Crystal, Symmetry, Theory, Result
orthorhombic TlZnPdF6, Imma, DFT-r2SCAN, Pd 4d orbital occupancy per atom 7.9; occupied Pd 4d band center relative to the valence band maximum -3.15 eV; F 2p orbital occupancy per atom 5.6; occupied F 2p band center relative to the valence band maximum -4.28 eV
monoclinic C6H6N2O2, P21/c, r2SCAN+rVV10, C 2p orbital occupancy per atom 2.5; occupied C 2p band center relative to the valence band maximum -5.54 eV; H 1s orbital occupancy per atom 0.5; occupied H 1s band center relative to the valence band maximum -7.28 eV; O 2p orbital occupancy per atom 4.6; occupied O 2p band center relative to the valence band maximum -3.61 eV
triclinic C15H8Co2MoO8, P-1, r2SCAN+rVV10, Co 3d orbital occupancy per atom 7.7; occupied Co 3d band center relative to the valence band maximum -2.21 eV; Mo 4d orbital occupancy per atom 5.0; occupied Mo 4d band center relative to the valence band maximum -2.46 eV; H 1s orbital occupancy per atom 0.7; occupied H 1s band center relative to the valence band maximum -6.32 eV
tetragonal LaNiIrGe2, P4/nmm, DFT-r2SCAN, Ir 5d orbital occupancy per atom 8.0; occupied Ir 5d band center relative to the Fermi level -3.08 eV; Ge 4s orbital occupancy per atom 1.4; occupied Ge 4s band center relative to the Fermi level -9.12 eV; Ge 4p orbital occupancy per atom 2.9; occupied Ge 4p band center relative to the Fermi level -3.60 eV